RPBE//rev-vdW-DF2 gives CH3C(O)NCH adsorbed on Ru(10-15) (remark: the same calculation in rev-vdW-DF2 missed its lab check) a formation energy (against CH4(g), NH3(g), H2O(g) and H2(g)) of 3.95 eV. rev-vdW-DF2 gives Ti(N(CH3)2)2(C2H4)Cl adsorbed on Al-terminated γ-TiAl(110) (remark: this method missed its lab check) a formation energy (against Ti(s), CH4(g), NH3(g), HCl(g) and H2(g)) of 1.32 eV. optB88-vdW//rev-vdW-DF2 gives cyclo-CCCHCH(O)CHCH adsorbed on Mo(110) (remark: the same calculation in rev-vdW-DF2 missed its lab check; some starts fell apart, so it may be short-lived) a formation energy (against H2O(g), CH4(g) and H2(g)) of 4.85 eV. HSE06 (relaxed in HSE06) gives substitutional F on the O site in amorphous In-Ga-O (In:Ga = 1:5) (in place of an O atom that had three Ga neighbors at 1.85, 1.87 and 1.95 Å, Fermi level at the bottom of the conduction band, with 1/2 F2 and 1/2 O2 as references) (remark: a learned potential made the glass; not checked against measurements; one site in one model; may include the glass's own relaxation; the ion has left its site, so it's more like an interstitial near a neutral vacancy) a formation energy (charge -1) of 0.43 eV. DD-PBE0 predicts that oxygen interstitial (O_i) in low-density amorphous InGaZnO4, density 4.75 g/cc (εF at the CBM, chemical potential from ½O2, site with a peroxo group for q = 0, binding Zn (1.92 Å) and In (2.20 Å) through one O, and two In (2.14, 2.31 Å) through the other) (remark: a learned potential made the glass; not checked against measurements, and a related check on crystals missed; one site in one model) has a formation energy (charge -2) of -1.98 eV. HISS predicts that substitutional F on the O site in amorphous In-Zn-O (In:Zn = 2:1) (O site with d(O–Zn) = 1.98 Å and d(O–In) = 2.12, 2.12, 2.59 Å in the defect-free cell, εF at CBM, μ = ½E(F2) and ½E(O2)) (remark: a learned potential made the glass; not checked against measurements; one site in one model) has a formation energy (charge +1) of -1.31 eV. DD-PBE0 predicts that substitutional N on the O site in amorphous In-Ga-O (In:Ga = 3:1) (O site with d(O–Ga) = 1.95 Å and d(O–In) = 2.14, 2.26, 2.45 Å in the defect-free cell, εF at CBM, μ = ½E(N2) and ½E(O2)) (remark: a learned potential made the glass; not checked against measurements, and a related check on crystals missed; a single hole may be bound too weakly; one site in one model) has a formation energy (charge 0) of 5.03 eV. optB88-vdW//rev-vdW-DF2 gives Rh(C2H4)F5* on Al/Rh-terminated RhAl(110) (remark: the same calculation in rev-vdW-DF2 missed its lab check; some starts fell apart, so it may be short-lived) a formation energy (against Rh(s), CH4(g), HF(g) and H2(g)) of 1.12 eV.